CsK(ClO4)2 [R-3m] was studied in HSE06, where its calculated least direct gap equals 8.05 eV.

K2TlTaS4 [Ama2] was studied in r2SCAN+rVV10, where its calculated band gap equals 3.02 eV.

Within PBE, ZnSO2 [I-42d] is found to have a magnetic moment of 0.00 μB per atom.

TaTc2Al [Fm-3m] was studied in r2SCAN, where its formation energy equals -0.47 eV per atom.